Computed values

According to B2GP-PLYP-D3(BJ)//ωB97X-D3(BJ), the gas-phase ion-pair formation e⁻ + AlMePh → AlMe⁺ + Ph⁻ + e⁻ (remark: not checked against measurements) has a thermochemical threshold at 0 K of 9.03 eV.
According to PBE0-D3(BJ)//ωB97X-D3(BJ), gaseous Mo(CO)(NH3) (name: ammine(carbonyl)molybdenum) (remark: not checked against measurements) has a vertical ionization energy of 5.77 eV, an adiabatic ionization energy of 5.51 eV, a VEA of 0.51 eV, an EA_adiab of 0.55 eV and a VDE (anion) of 0.54 eV.
According to ωB97M-V//ωB97X-D3(BJ), the gas-phase dissociation GaCl3(PMe3)⁺ → GaCl3 + PMe3⁺ (remark: not checked against measurements) has a reaction energy for dissociation at 0 K of 0.20 eV.
According to PBE0-D3(BJ)/SMD//B3LYP-D4, the reaction of HF with Ge(OH)2F–SiH3 (model compound for SiGe) that cleaves the Ge–Si linkage in aqueous solution (extra explicit waters: 3, etchant: 1 M, mechanism: direct (no adduct), path: alternative to the lowest found) (remark: this method missed its lab check; ωB97M-V's barriers for Ge and SiGe are far above those from measured etch rates) has a Gibbs free energy barrier at 25 °C (largest rise from the reactants or any preceding minimum) of 192.9 kJ mol⁻¹.